A pair made of Ga at the Zr position and an O vacancy defect in monoclinic zirconium dioxide (charge +2, spin 1/2, on the O site with 3 Zr at a mean 2.09 Å, about C1 symmetry, nucleus: Zr with 7 O at 2.04 to 2.30 Å, 4.47 Å from the atom with the most spin) was studied in HSE06 (remark: the isotropic part lacks core polarization), where its ⁹¹Zr dipolar hyperfine term T (A∥ = a_iso + 2T) equals -0.70 MHz.